AgBiTi2O6 [Cm] (gap: HSE06, wavelength: 1550, thickness: 500) was studied in r²SCAN with independent particles and HSE06's gap, at 1550 nm, where its refractive index at 1550 nm, if that lies below the direct gap equals 2.39 and its birefringence at 1550 nm, if that lies below the direct gap equals 0.086.
Within r²SCAN, SrHg3Ge [I4mm] is found to have a computed band gap of 0.0 eV.
ZnSe was studied in a calculation of effective masses (r²SCAN on HSE06's structure, without spin-orbit coupling), where its mean hole mass equals 0.67 mₑ, its density-of-states mass of the electrons equals 0.13 mₑ, its electron mass in the lightest direction equals 0.13 mₑ, its electron mass in the heaviest direction equals 0.13 mₑ, its electrons' distance to the next band at their edge equals 4.54 eV and its density-of-states mass of the holes equals 2.01 mₑ. Experimentally, it has a hole mass of 0.6 m_e (zincblende) and an electron mass of 0.14 m_e (zincblende).
PtGaSi [Pnma] was studied in PBE, where its energy of formation equals -0.5 eV/atom.
Within r²SCAN, CaPdCu2Zn2 [Amm2] is found to have a phonon-limited resistivity at 300 K along the best direction in r2SCAN of 6.83 μΩ cm, a ratio of the highest to the lowest resistivity by direction in r2SCAN of 2.15, a phonon-limited resistivity at 77 K by Ziman's formula in r2SCAN of 1.89 μΩ cm, a rise of the phonon-limited resistivity with temperature at 300 K in r2SCAN of 0.352 % per K, a Drude lifetime of the electrons at 300 K of 12.9 fs and a plasma energy in r2SCAN of 6.04 eV.
Ca2Ag [Pnma] was studied in r²SCAN+rVV10, where its width of the clear window above the lowest plasmon equals 0.00 eV, its width of the hyperbolic range of photon energy equals 0.00 eV, its chroma C* equals 5, its lightness L* equals 88, its redness a* equals 0.00 and its yellowness b* equals 5.
Within r²SCAN, averaged at 300 K, LuOI [P4/nmm] is found to have a mean hole mass of 0.66 mₑ.
Within r²SCAN, LiCa2NF2 [Immm] is found to have a net moment of 0.0 μB/atom.
Within PBE, YCoNi2B2 [Cmmm] is found to have a density of 7.15 g/cm³, an energy above competing phases of 42 meV/atom, a cohesive energy of 5.69 eV/atom and a states at Fermi level of 0.38 per eV per atom.
Within PBEsol, YNiSi2 [Cmcm] is found to have an energy of formation of -0.9 eV/atom.
Na4IBr3 [Pm-3m] was studied in DD-RSH-CAM with spin-orbit coupling, where its computed excess of the least direct gap over the band gap by DD-RSH-CAM equals 0.00 eV.
spinel CdAl2O4 was studied in r²SCAN, where its mean electron mass equals 0.35 m_e.
V6Si5 [Ibam] was studied in r²SCAN, where its density equals 5.21 g/cm³, its energy above competing phases equals 6 meV/atom, its cohesive energy equals 5.24 eV/atom and its states at Fermi level equals 0.61 per eV per atom. Experimentally, V6Si5 (Ti6Ge5 type, Immm) has a density of 5.09 g/cm³.
RbNa2Au3Bi2 [P-3m1] was studied in HSE06 with spin-orbit coupling, where its band gap by HSE06 with spin-orbit coupling equals 0.12 eV and its topological band gap by HSE06 equals 0.12 eV.
CuTaCl6 [R-3] was studied in r²SCAN, where its energy of formation equals -1.3 eV/atom.
Within r²SCAN, averaged at 300 K, As2Se3 [R-3m] is found to have a mean hole mass of 0.26 mₑ.
TiWO4 [C2/m] was studied in r²SCAN, where its energy of formation equals -2.7 eV/atom.
LiBaBi [P-6m2] was studied in r²SCAN+rVV10, where its volume equals 33 Å³/atom.
Within PBEsol, Nb5Sb2Te2 [C2/m] is found to have a mean linear thermal expansion at 300 K in the full quasi-harmonic approximation by PBEsol of 8.8 10⁻⁶/K, a share of the other modes' expansion at 300 K that stiffening modes cancel, by PBEsol of 0.0 % and a mismatch with 8 × 10⁻⁶/K of the mean linear thermal expansion from 300 to 1000 K by PBEsol of 0.8 10⁻⁶/K.
NaSi2BO6 [P4_3] was studied in PBEsol (remark: without LO-TO splitting), where its top optical phonon equals 1170 cm-1.
Within PBEsol, Na3SrNiGe [P4/nmm] is found to have a volume of 29 Å³/atom.
Within r²SCAN, NaSr2Rh [R-3m] is found to have a volume of 40 Å³/atom.
CuMg4AsS3 [P3m1] was studied in HSE06, where its energy of formation equals -1.2 eV/atom.
Within HSE06, β-B2O3 [Cmc21] is found to have a computed least direct gap of 10.89 eV.
Within r²SCAN, NiTiS2 [P-4m2] is found to have a density of 3.59 g/cm³ and a cohesive energy of 4.92 eV/atom.
Cs2LiAlF6 [R-3m] was studied in BSE on r²SCAN, where its linear dichroism of the Li K edge equals 20.600 Mb and its depth of the Li K edge's first peak under the conduction band by the Bethe-Salpeter equation equals 3.3 eV.
Within DD-RSH-CAM with spin-orbit coupling, Rb2CaBiI [P4/nmm] is found to have a computed excess of the least direct gap over the band gap by DD-RSH-CAM of 0.00 eV.
La3YI2O12Cl2 [P2_12_12] (compare: mixture) was studied in PBEsol, where its volume in PBEsol equals 15.43 Å³ per atom and its formation energy in PBEsol equals -2.055 eV per atom.
Within r²SCAN, BiNiO3 [R3c] is found to have an energy of formation of -1.1 eV/atom.
NaZrRuH6 [F-43m] was studied in r²SCAN, where its volume equals 9 Å³/atom.
K3Si3B2O10Cl [I-4] was studied in HSE06, where its computed band gap equals 6.8 eV.
LiI [P6_3/mmc] was studied in r²SCAN+rVV10, where its density equals 4.17 g/cm³, its energy above competing phases equals -939 meV/atom and its cohesive energy equals 2.89 eV/atom. Experiment gives LiI (Fm-3m) a density of 4.06 g/cm³ (activated scintillator) and a cohesive energy of 529 kJ/mol (heats of formation).